Task: estimate the r2SCAN result for C on Si's site next to S on O's site in alpha-quartz SiO2 (P3221) (charge 0, C1 symmetry, atom: the defect's C, with 3 O and 1 S as neighbours).
Answer: on-site force constant (stiffest axis, with all other atoms held) 41.3 eV/Å², on-site force constant (middle axis, with all other atoms held) 35.4 eV/Å² and on-site force constant (softest axis, with all other atoms held) 29.9 eV/Å²

Task: estimate the r2SCAN result for a Si-on-C antisite neighboring Si-site Ti in 4H-SiC (4H polytype, charge -1, Cs but nearly C3v symmetry, atom: the defect's Si, with 3 Si and 1 Ti as neighbours).
Answer: on-site force constant (stiffest axis, with all other atoms held) 23.3 eV/Å², on-site force constant (middle axis, with all other atoms held) 23.0 eV/Å² and on-site force constant (softest axis, with all other atoms held) 23.0 eV/Å²